Computed values

HSE06 gives the neutral selenium vacancy (site 4 of 6) in BaB2SiSe6 in P1 (30 atoms per supercell, pure elements as reference) (remark: doubtful: it includes the strain energy of another functional's geometry) a defect formation enthalpy ΔH_f of 2.4 eV.
PET-MAD-S 1.6 (machine-learned potential) predicts that Cd substituting for Hg (next to 1 S and 3 Se) in Hg3SSe2 in Cm (1 in 18) has an energy of substitution of -1.1 eV.
HSE06 gives a silver atom occupying a titanium lattice site (site 1 of 8) in TaTi2 in P2_1/m (1-in-32 replacement) a density of states N(E) averaged over approximately E_F ± 0.4 eV of 0.825 states/eV per atom.
vdW-DF3-opt2 gives a copper atom occupying a gold lattice site (next to 4 Ag and 8 Au) in Ag4Au5 in I4/mmm (1-in-15 replacement) a density of states N(E) averaged over approximately E_F ± 0.4 eV of 0.282 states/eV per atom.
r2SCAN gives Ga4NiRh2La in R-3m a density of states N(E) averaged over approximately E_F ± 0.2 eV of 0.438 states/eV per atom.
PBEsol predicts that Ru3V5 in Cmmm has an E_form of -0.3 eV per atom.
r2SCAN gives a silver atom occupying a zinc lattice site in InZnHfSc in P4mm (1-in-8 replacement) a density of states N(E) averaged over approximately E_F ± 0.4 eV of 0.699 states/eV per atom.
HSE06 predicts that the (100) surface of SrAg2SbAs in P4/nmm (9.2 Å film) has a work function φ of 4.4 eV.
LDA predicts that a (001) film of NiPt (about 8 Å thick) has a work function φ of 5.7 eV.
PBEsol gives the neutral palladium vacancy in PdCs2H4 in P4_2/mnm (28 atoms per supercell, pure elements as reference) a defect formation enthalpy ΔH_f of 2.1 eV.
r2SCAN predicts that the neutral sodium vacancy (site 1 of 2) in Na3BS3 in C2/c (28-atom simulation cell) has an average nearest-neighbor outward relaxation at the defect site of -0.014 Å and a maximum host-atom displacement of 0.260 Å.
r2SCAN predicts that a (11-20)-oriented CuYSi surface in P-6m2 (film thickness 8.1 Å) has a density of states N(E) averaged over approximately E_F ± 0.2 eV of 0.515 states/eV per atom.
r2SCAN+SOC gives a zirconium atom occupying a tantalum lattice site in Mo5Ta4 in I4/mmm (1-in-12 replacement) (remark: doubtful: it includes the strain energy of another functional's geometry) an energy of substitution of 0.7 eV.
EAM (force field) predicts that a (101)-oriented Cu4Ni surface in I4/mmm (film thickness 7.4 Å) has a specific surface energy of 2.4 J/m².
PBEsol+DMFT gives a neutral iridium antisite on the hafnium site (site 1 of 2) in GaInCo2Ir2Hf2 in P-4m2 (32-atom simulation cell) a largest lasting magnetic moment of any d shell in the paramagnetic regime of 0.870 μB and a maximum instantaneous local moment of a d shell of 1.573 μB.
PBEsol+D3(BJ) gives Na4K3CsSe2Te2 in I4mm (remark: doubtful: it includes the strain energy of another functional's geometry) an enthalpy of mixing ΔH_mix from the P4mm end members K2Na2SeTe and Cs2Na2SeTe of 6.391 meV per atom.
r2SCAN+rVV10 gives a vanadium atom occupying an arsenic lattice site (6-fold site) in monoclinic As2Te3 (1-in-12 replacement) a lattice parameter a of 14.59 Å, a lattice parameter b of 4.010 Å, a unit-cell edge length c of 9.978 Å, a ⟨d⟩ from the doped site to its 6 NNs of 2.777 Å and a ΔV/V (per-atom volumes) of -0.841 %.
HSE06 predicts that a gold atom occupying a platinum lattice site in CuPtBa in P-6m2 (1-in-8 replacement) has a density of states N(E) averaged over approximately E_F ± 0.4 eV of 0.292 states/eV per atom.
rVV10 gives Bi4SSeTe4 in Cm a mean atomic volume of 33 Å³/atom.
HSE06 gives the (110) surface of TaPd5Zn4 in P4/mmm (4.0 Å film) a calculated VBM–CBM gap of 0.0 eV.
PBEsol gives Mn4CoPt in P2_1/m (remark: doubtful) a density of states N(E) averaged over approximately E_F ± 0.4 eV of 1.150 states/eV per atom, a near-E_F spin polarization of -5.63 % and a largest local spin magnetic moment μ_spin of 2.313 μB.
r2SCAN+D3(BJ) predicts that a sodium atom occupying a germanium lattice site in Sc5Ge3 in P6_3/mcm (1-in-12 replacement) has an energy of substitution of 4.8 eV.
r2SCAN+rVV10 gives a neutral native oxygen interstitial in CoTiSr4O8 in Cmmm (28-atom simulation cell) a largest local spin magnetic moment μ_spin of 0.808 μB.
r2SCAN gives Hg2SiTe4 in I-4 a calculated width of the largest electronic gap close to E_F of 0.902 eV and a calculated energy gap between occupied and unoccupied states of 0.902 eV.